First-principles data

| Formula | System | Theory | Remark | Result |
|---|---|---|---|---|
| Ge DB with Ge_2O backbonding near the Al₂O₃/Ge(001) interface | 0.3 Å into the Ge from interface 2, the lower (001) face of Ge against Al2O3, total charge 0, reaction: Ge-H + HF → Ge-F + H2 | HISS | one path at one site in one model; the reactants have a lower arrangement; not checked against measurements | initial state (IS) energy with the noninteracting neutral passivated defect and HF gas molecule as the reference 0.26 eV |
| a Ge dangling bond (backed by two Si and one Ge) near the interface of SiO2 on relaxed Si0.5Ge0.5(001) | 0.5 Å into the Si0.5Ge0.5 from interface 2, total charge 0, reaction: Ge-H + HF → Ge-F + H2 | r²SCAN+rVV10 | one path at one site in one model; not checked against measurements | initial state (IS) energy with the noninteracting neutral passivated defect and HF gas molecule as the reference -0.18 eV; transition-state energy relative to the isolated neutral passivated site and gas-phase HF 1.27 eV; reaction energy referenced to isolated reactants, with the products fully separated -0.36 eV |